Within the study of doping limits (r²SCAN, against HSE06's band edges), MgInAlO4 [Cmcm] is found to have a n-type doping limit below the conduction-band bottom of 0.32 eV and a p-type doping limit above the valence-band top of 1.29 eV. Within a fit to the RPA's screening (on r²SCAN's bands), AgCd2AlS4 [I-42m] is found to have an inverse range of the screening of 1.25 Å⁻¹. orthorhombic holmium chromium molybdenum oxide (Ho8Cr7MoO32) [I222] was studied in DFT-r2SCAN, where its bulk modulus equals 142 GPa. Within DFT-r2SCAN, cubic indium aluminum phosphide (In26AlP27) [F-43m] is found to have an electronic permittivity by r2SCAN of 9.49. Within HSE06+D3, chalcopyrite GaAs0.5P0.5 [I-42d] is found to have a volume of 20.8 Å³ per atom. Within r²SCAN+rVV10, trigonal lead selenide (PbSe2) [P-3m1] is found to have a formation energy of -0.16 eV per atom. Within DFT-r2SCAN, monoclinic Zr-Ni-Ga compound Zr2NiGa3 [Cm] is found to have a bulk modulus of 133 GPa. monoclinic Y4Te3S2 [C2/m] was studied in DFT-r2SCAN, where its calculated band gap equals 0.00 eV. Within r²SCAN+rVV10, the (011) surface of Ca5Ge3O11 [P-1] is found to have a surface energy of 0.98 J/m². Within DFT-PBEsol, Nd2Ni12P7 [P-6] (remark: 4f moments left out) is found to have a net magnetic moment of 0.00 μB per atom. the cubic Li3Bi (111) surface was studied in r²SCAN+rVV10, where its surface energy equals 0.54 J/m². Within DFT-r2SCAN, Hf3AlC [Cmcm] is found to have a density of 11.03 g/cm³, an energy above competing phases of -10 meV/atom, a cohesive energy of 6.74 eV/atom and a states at Fermi level of 0.48 per eV per atom. arsenopyrite (FeAsS) was studied in r²SCAN+rVV10, where its formation energy equals -0.41 eV per atom. orthorhombic rubidium barium antimonide (RbBa2Sb5) [Cmc2_1] was studied in DFT-HSE06, where its calculated band gap equals 0.65 eV. Within DFT-r2SCAN, monoclinic potassium gallium sulfide (K3GaS3) [P2_1/c] is found to have a density of 2.33 g/cm³, an energy above competing phases of -27 meV/atom and a cohesive energy of 3.36 eV/atom. monoclinic titanium niobium carbide (TiNb5C5) [Cm] was studied in DFT-r2SCAN, where its bulk modulus equals 246 GPa. monoclinic titanium vanadium molybdenum telluride (TiVMoTe4) [Cm] was studied in DFT-r2SCAN, where its net magnetic moment equals 0.00 μB per atom. Within DFT-r2SCAN, hexagonal vanadium tungsten aluminum carbide (V3WAl2C2) [P6_3/mmc] is found to have a formation energy of -0.47 eV per atom. Zr6Cu7Zn16 [Fm-3m] was studied in DFT-PBEsol, where its volume equals 14.6 Å³ per atom. monoclinic tantalum vanadium carbide (Ta2VC3) [C2/m] was studied in DFT-r2SCAN (remark: 100% if the elements aren't told apart), where its share of the equilibrium shape on its main form of face equals 67 %. Within r²SCAN+U, NbWO5 [P-1] is found to have a density of 7.08 g/cm³ and an energy above competing phases of 41 meV/atom. Within band alignment in G0W0 (on r²SCAN's bands), the (0001) surface of rhombohedral thallium dysprosium sulfide (TlDyS2) [R-3m] (remark: 4f levels left out) is found to have an ionisation energy by G0W0 of 4.82 eV and an electron affinity by G0W0 at the most stable face of 2.26 eV. Within DFT-HSE06, brownmillerite-type Sr2In2O5 is found to have a calculated least direct gap of 2.32 eV and a calculated band gap with spin-orbit coupling of 2.32 eV. the hexagonal Hf2CBi (0001) surface [P6_3/mmc] was studied in the study of a molecule's splitting in DFT (r²SCAN, on a path from the gas that only a learned potential relaxed) (remark: on the Hf side of (0001)), where its barrier to splitting gaseous H2O in r2SCAN equals 0.00 eV. Within DFT-r2SCAN, a boron interstitial in orthorhombic Mn-Fe compound MnFe5 [Amm2] is found to have a binding energy of one added B atom of 0.02 eV, a volume that one added B atom takes up of 5.1 Å³ and a change of the cell's net moment with one B atom added of -1.8 μB. Within DFT-r2SCAN, the monoclinic Li2Al2Se3S (20-1) surface [C2] is found to have a surface energy of 0.59 J/m². Within r²SCAN's bands and phonons, by Fröhlich's formula, pyrochlore In2Ge2O7 is found to have a Fröhlich coupling α of the more strongly coupled carrier, with r2SCAN's phonons of 5.3. Within DFT-r2SCAN, the (001) surface of monoclinic cesium gallium hydride (CsGaH3) [C2/m] is found to have a surface energy of 0.13 J/m². orthorhombic bismuth iridium oxide (Bi3IrO7) [Cmcm] was studied in DFT-r2SCAN, where its bulk modulus equals 150 GPa. Within r²SCAN+rVV10, a neutral missing indium atom in monoclinic In3AsTeSe2 [Cm] (in the indium-rich limit) is found to have a formation energy of 2.82 eV. Within DFT-r2SCAN, hexagonal Hf-Ir-Ga compound HfIrGa [P-62m] (remark: the magnetic order is undecided) is found to have a largest atomic moment of 0.18 μB, a magnetisation of 0.02 T, a size of the spin polarisation at Fermi level of 46 % and a lead of parallel spins over the best other order of 2 meV per magnetic atom. Within DFT-r2SCAN, the (120) surface of monoclinic gadolinium yttrium gallium oxide (Gd7YGa8O24) [Cm] is found to have a surface energy of 1.39 J/m².